Calculated properties

Within rev-vdW-DF2, CH3C(CH)CHC(CH2)CH2 adsorbed on Ru(10-15) is found to have an adsorbate net charge from Bader charge analysis of -0.62 e, an adsorbate-induced work function change, one adsorbate per 1.35 nm² of -0.53 eV and a top harmonic vibrational frequency of the adsorbed species of 3069 cm-1. the decomposition of surface-bound MoO2Cl2 to surface-bound MoOCl2 and O on Mo(110) with 7.1 coadsorbed CH3 per nm² (1.12 nm² cell) was studied in harmonic transition-state theory on r2SCAN+rVV10//rev-vdW-DF2 (remark: the same calculation in rev-vdW-DF2 missed its lab check on clean surfaces' barriers; the saddle has no imaginary mode on a rigid slab; may be too fast, as any rise to the separated fragments isn't counted), where its log₁₀ of the forward rate constant kf (s⁻¹) at 200 °C equals 10.3, its log₁₀ of the forward rate constant kf (s⁻¹) at 300 °C equals 10.8, its log₁₀ of the forward rate constant kf (s⁻¹) at 400 °C equals 11.1 and its log10 γ (reaction probability per gas-phase collision with the surface, no blocking by the layer, 300 °C) equals 0.0. Within r2SCAN+rVV10, Pca2₁ Hf0.5Zr0.5O2 with 3.12% Mn on cation sites, compensated by vacancies on 1.56% of O sites (stress-free, one quasi-random Zr16Hf15MnO63 cell, single domain, axis 1 the long one and 3 along the polarization as counted from fluorite) (remark: not checked against measurements) is found to have a C11 of 377 GPa, a C22 of 387 GPa, a C33 of 385 GPa, a C23 of 128 GPa, a C13 of 115 GPa and a C12 of 147 GPa. Within r2SCAN+rVV10, the etch step (*Ge)3GeF + HF(g) → (*Ge)2GeF2 + *GeH (HF breaking the Ge-Ge back bond) on Ge(111), with one F on each top Ge atom (1.25 nm² cell) (remark: this method missed its lab check on barriers) is found to have an activation energy from the adsorbed state of 1.86 eV, a reverse barrier of 1.00 eV and an overall activation energy (maximum energy increase from any state to any subsequent state) of 1.86 eV. Within HSE06 on r2SCAN geometries, an In atom (with a share of the trapped electrons; neighbours O at 2.10, 2.12, 2.18 and 2.30 Å; nearest metal In at 2.87 Å; 5.38 Å from the defect) at interstitial H (charge -1; as a hydroxyl; nearest metals In at 2.6 Å, In at 2.7 Å, In at 3.0 Å, In at 3.1 Å and In at 3.2 Å) in am-In2O3 (remark: such values missed their lab check, which had only other elements; a learned potential made the glass; it may ionize in a larger cell; metals trap two of the electrons, and in HSE06 such forms are almost never as stable as charge +1; includes a lasting rearrangement of the glass; the sign means little, as η is near 1) is found to have a ¹¹⁵In C_Q of -198 MHz and an asymmetry ηQ of the quadrupole coupling tensor of 0.83. Within rev-vdW-DF2, the TS for inward diffusion of H at Cu(111) (the most weakly bound atom of an adsorbed layer of 15.8 H atoms/nm² (8 per cell), with the others left on the surface, between its most stable site on the surface and that up to 2.15 Å deep) is found to have a ν⊥(H) (lower of two modes perpendicular to the path, fixed host) of 1563 cm-1 and a H local vibrational mode (LVM) frequency, higher of two normal to the migration path, host frozen of 1593 cm-1. Within r2SCAN+rVV10, α-quartz SiO2(0001) (9.7 geminal silanols per nm²) with adsorbed H2 (coverage 0.70 per nm², intact) is found to have a substrate deformation energy E_def,sub of 0.00 eV, a distortion energy of the adsorbate, E_dist,ads of 0.00 eV, an interaction term of the adsorption energy, with adsorbate and surface in their deformed geometries of -0.07 eV, a dispersion component of the adsorption energy from the nonlocal correlation functional of -0.04 eV, a change in zero-point vibrational energy on adsorption of 0.05 eV and a top harmonic vibrational wavenumber of the adsorbate of 4396 cm-1. the surface step H2* + I* → HI* + H* over N/Ti-terminated TiN(100) was studied in optB88-vdW//rev-vdW-DF2 (remark: not checked against measurements), where its ΔE of reaction with adsorbates at infinite separation equals 1.86 eV. the gas-phase dissociative ionization e⁻ + SiMe(NCO) → Si(NCO) + CH3⁺ + 2 e⁻ was studied in CCSD(T)//ωB97X-D3(BJ) (remark: not checked against measurements), where its thermochemical onset at 0 K equals 12.93 eV. the gas-phase dissociative ionization e⁻ + IrF4 → IrF3 + F⁺ + 2 e⁻ was studied in CCSD(T)//ωB97X-D3(BJ) (remark: not checked against measurements), where its thermochemical onset at 0 K equals 21.13 eV. SiBr2Cl on the Si-terminated (111) surface of C54-phase TiSi2 was studied in rev-vdW-DF2, where its adsorbate net charge from Bader charge analysis equals -0.53 e, its adsorbate-induced work function change, one adsorbate per 1.36 nm² equals 0.60 eV and its top harmonic vibrational frequency of the adsorbed species equals 449 cm-1. An ordered monolayer of the thiol C6H5F9S (R-SH → RS* + H*, R = 1H,1H,2H,2H-perfluorohexyl, H* on a surface anion) on uncoated Cu2O(111) substrate was studied in rev-vdW-DF2 (remark: this kind of calculation missed its lab check; a non-stoichiometric surface may be more stable; at one density or more, includes a rearrangement of the surface), where its most favourable monolayer density in terms of energy per molecule (of 1.61, 2.15 and 3.23) equals 1.61 molecules/nm². Within DFT (r2SCAN), an O atom (bonded to 1 In, 2 Ga and 1 Zn; 3.85 Å from the defect) at an O vacancy (charge +2; the missing O was bonded to 1 In and 2 Ga; nearest metals In at 2.3 Å, Ga at 2.5 Å, Zn at 2.9 Å, Ga at 3.1 Å and Ga at 3.5 Å) in amorphous InGaZnO4 of low density (5.53 g/cm³) (remark: such values missed their lab check; a learned potential made the glass) is found to have an oxygen-17 quadrupolar coupling C_Q of 2.48 MHz and an asymmetry ηQ of the quadrupole coupling tensor of 0.60. Substitutional C on the N site at the (111) intrinsic stacking fault in AlN (F-43m) (charge -1) was studied in PBEsol on rescaled r2SCAN geometries (VASP) (remark: not checked against measurements; uncertain by about 0.02 eV from the potential step across the fault), where its dopant segregation energy at the site closest to the fault plane, taken from the side of the polar fault with the lower dopant energy, negative values meaning segregation is favored equals 0.248 eV and its dopant segregation energy at the most favorable site near the fault, taken from the side of the polar fault with the lower dopant energy, negative values meaning segregation is favored equals 0.009 eV. polar orthorhombic (Pca21) Hf0.5Zr0.5O2 with Ce on 25% of the cation sites (stress-free, one quasi-random Hf12Zr12Ce8O64 cell) was studied in hybrid DFT (HSE06) (remark: the polar phase is strongly distorted), where its average clamped static dielectric constant equals 29.2, its low-frequency dielectric constant along [100], the long axis, at constant strain equals 23.4, its strain-clamped static dielectric constant εbb equals 29.1 and its polar-axis (c) static dielectric constant, strain-clamped equals 35.1. Within DFT (r2SCAN), a F–vacancy defect pair (F_i–V_Ge) in zinc-blende SiGe (an ordered alloy, net spin 0 μB at charge +1 and 1 μB at charge 0) (remark: the same atoms are lower as another defect; one charge is never the lowest (negative U); one charge would lose its carrier to a band; such energies were too low in their lab check) is found to have a vertical optical emission energy, conduction band to defect, charge +1 before capture of 0.66 eV and an E_abs for hole photoemission to the valence band from q = +1 (vertical) of 0.11 eV. Within r2SCAN+rVV10//rev-vdW-DF2, the reaction cyclo[CCHCHCHCHCH]* → CHCHCHCHCHC* on Al-terminated γ-TiAl(110) (remark: not checked against measurements; the slab's lower magnetic state isn't used) is found to have a ΔE of reaction with adsorbates at infinite separation of -0.48 eV. Within PBE0-D3(BJ)//ωB97X-D3(BJ), gaseous HfH(NMe2)2⁻ (singlet, anion of: bis(dimethylamido)hydridohafnium) is found to have a ΔE_elec(triplet − singlet) of 0.21 eV. Within transition-state theory on PBE0-D3(BJ) on r2SCAN+rVV10 geometries, one CO2 molecule in amorphous carbon-doped silicon oxide (SiCOH) with a methyl/Si molar ratio of one third (represented by Si30C10O55H30) (remark: not checked against measurements; the glass is a bond-switching model; uncertain by an order of magnitude or more; a real film may be far more permeable; in some cells one of the path's saddles is unconfirmed, so the barrier may be too low) is found to have a 5-cell median of log₁₀ permeability at 200 °C in the dilute limit, with permeability in mol·m/(m²·s·Pa) of -19.0 and a 5-cell median of log₁₀ permeability at 400 °C in the dilute limit, with permeability in mol·m/(m²·s·Pa) of -17.7. A Zn atom (bonded to 3 O; to 4 O without the defect; 2.48 Å from the defect) at an O vacancy (charge +2; the missing O was bonded to 4 Zn; nearest metals Zn at 2.4 Å, Zn at 2.5 Å, Zn at 2.5 Å, Zn at 2.7 Å and Zn at 3.6 Å) in gallium zinc oxide (amorphous, 1 Ga per 5 Zn) was studied in HSE06 on r2SCAN geometries (remark: such values missed their lab check; a learned potential made the glass), where its ⁶⁷Zn NQCC (C_Q) equals 57.0 MHz. the gas-phase reaction CoCp(CO)2 + Si(OH)(NH2)3 → Co(OSi(NH2)3)(CO)2 + CpH (second reactant: a molecular model of a silanol on nitride; surface modeled: silicon nitride) was studied in ωB97X-D3(BJ) (remark: the new group bends back onto the metal, which a surface may not allow; a ground state's spin is unsure), where its length of the newly formed Co–O bond in the first product equals 1.90 Å, its Mayer bond order between the newly bonded Co and O atoms in the first product equals 0.63 and its charge on Co in the first product from Hirshfeld population analysis equals 0.16 e. Within rev-vdW-DF2//r2SCAN+rVV10, the reaction O-H* + MoCl5 → O-MoCl4* + HCl at a full inhibitor layer of 3-hexyne (bound by hexyne + H* → C6H11*; 2.7 per nm²), less one molecule per cell, on amorphous TiO2 with 4.1 OH per 100 Å² of surface (1.46 nm² cell) (remark: not checked against measurements; one patch of a glass that a learned potential made) is found to have a ΔE_rxn (separated reactants → adsorbed products) of -0.61 eV. gaseous MoO(NEt2)4 was studied in PBE0-D3(BJ), where its R(Mo-O), central atom-ligand equals 1.688 Å, its closest Mo-N separation between the central atom and its ligands equals 1.956 Å, its longest molybdenum-nitrogen distance from centre to ligand equals 2.033 Å, its intrinsic atomic orbital partial charge on the central molybdenum equals 1.56 e and its net atomic charge of the central molybdenum atom by Bader partitioning equals 2.48 e. An O atom (bonded to 1 Ga and 3 Zn; 3.02 Å from the defect) at an O vacancy holding one H (charge -1; as H on metal; the missing O was bonded to 1 In and 2 Zn; nearest metals Zn at 1.8 Å, In at 2.1 Å, Zn at 2.8 Å, Zn at 2.8 Å and Zn at 3.0 Å) in amorphous In-Ga-Zn oxide (In:Ga:Zn = 1:3:6) was studied in DFT (r2SCAN) (remark: not checked against measurements; a learned potential made the glass; it may ionize in a larger cell; metals trap two of the electrons, and in HSE06 such forms are almost never as stable as charge +1; without the cell's charged background, about 0.2 eV higher per unit of positive charge; with the core hole its sign may differ), where its initial-state O 1s binding energy relative to the average for oxygen in the defect-free film equals 0.50 eV and its initial-state O 1s core-level binding energy shift relative to the same atom in the defect-free structure equals 0.00 eV. Within r2SCAN+rVV10//rev-vdW-DF2, a layer of adsorbed AlF on aluminum-terminated Al3Ta (110) (1.4 nm² cell) (remark: not checked against measurements) is found to have an adsorption energy per adsorbate averaged over the adlayer, 0.7 per square nanometre, negative if bound of -1.65 eV and an adsorption energy per adsorbate averaged over the adlayer, 10.8 per square nanometre, negative if bound of -2.32 eV. H3PO4 attack on cyclic SiF2O(SiH2O)2 (a molecular model of strained SiO2) in aqueous solution with cleavage of the Si–O bond at SiF2-O (3 further explicit waters, etchant at 1 mol/L, associative path) was studied in ωB97M-V/SMD//B3LYP-D4 (remark: this method missed its lab check; in ωB97M-V/SMD it lies below a neighboring minimum, so is no barrier from that side), where its first transition-state free energy referenced to the reactants at infinite separation (silicon–oxygen bond formation, 25 °C) equals 31.2 kJ mol⁻¹. Within DFT (r2SCAN), B on Si's site next to interstitial Cr in diamond cubic Si (Fd-3m) (in its lowest form at each charge) is found to have a lowest principal value of the force dipole tensor at defect charge q = 0 (positive when it dilates the crystal) of -7.6 eV, an intermediate principal elastic dipole component, charge 0 (sign convention: positive = expansive) of -4.9 eV and a highest principal component of the elastic dipole tensor, P_max (charge state 0, positive for expansion of the host) of -4.9 eV. Al substituting for Si at the Σ5 (310)[001] symmetric tilt grain boundary in fluorite CoSi2 (1.12 solute atoms per nm²) was studied in PBEsol + Landauer transport (remark: the same calculation in r2SCAN missed its lab check on pure metals' clean boundaries; a lower structure may exist; may not be converged), where its excess specific resistance relative to the clean boundary equals 0 fΩ m², its area-specific resistance equals 2.23 fΩ m², its 1 − T̄ (T̄ = mean electron transmission probability) equals 64.3 % and its Landauer conductance per unit cross-sectional area equals 0.2886 ×10¹⁵ S/m². Within r2SCAN+rVV10, the ligand transfer F* + NbCl5 → Cl* + NbFCl4, which hands Cl to a top Hf atom (originally bonded to 5 F and 3 O) on fluorine-terminated m-HfO2(-111) with a F surface density of 18.3 nm⁻² (1.31 nm² cell) (remark: not checked against measurements; the starting site has a lower form; the surface is metastable, as it has a lower form) is found to have a ΔE_ads before reaction (negative if bound) of -0.84 eV, a ΔE from separated reactants to adsorbed products, prior to desorption of -0.89 eV and a reaction energy from the separated reactants to the separated products, in the surface's lowest form found of 0.18 eV. Within DFT-PBEsol, structurally amorphous W80C20 (melt-quenched) (remark: a learned potential made the glass) is found to have a ρ of 17.9 g/cc. Within harmonic transition-state theory on r2SCAN+rVV10//rev-vdW-DF2, the reaction IrF5* → IrF4* + F* on Al/Ir-terminated IrAl(110) (remark: the same calculation in rev-vdW-DF2 missed its lab check on barriers) is found to have a log₁₀ of the forward rate constant kf (s⁻¹) at 200 °C of 9.6, a log₁₀ of the forward rate constant kf (s⁻¹) at 300 °C of 10.2, a log₁₀ of the forward rate constant kf (s⁻¹) at 400 °C of 10.6 and a log10 of the site-normalized backward rate constant in s⁻¹ at unit coverages, 300 °C of -0.4. the GaCl(OH)⁺ + OH + 2e⁻ channel in electron ionization of gas-phase GaCl(OH)2 was studied in CCSD(T)//ωB97X-D3(BJ) (remark: not checked against measurements), where its thermochemical onset at 0 K equals 12.36 eV.